Crystal  Case  Method  Shortest bond length Ti-N [Å]  Longest bond length Ti-N [Å]  Bond length Ti-O (to the adsorbate) [Å]
pristine TiN (100) facet  surface Ti atom (bonded to 5 N, and to O of the adsorbate; 0.2 Å above the adsorbate-free surface's top heavy atom) beside intact adsorbed MeCHO, adsorbate coverage of 0.86 per nm²  r2SCAN+rVV10  2.13  2.30  1.83